Simulation summary

r2SCAN (VASP) run on Al in Fm-3m, Se on Al's site at the coherent twin boundary on (111) finished: Bader charge of Se at the site nearest the fault plane = -1.4 e, minimum Se–Al separation for the site nearest the fault plane = 2.866 Å, off-center displacement of Se at the site closest to the fault plane = 0.00 Å, Bader charge on Se in the bulk-like region far from the fault = -1.5 e, shortest Se–Al bond length far from the fault = 2.865 Å, Se off-site displacement (far from the fault plane) = 0.00 Å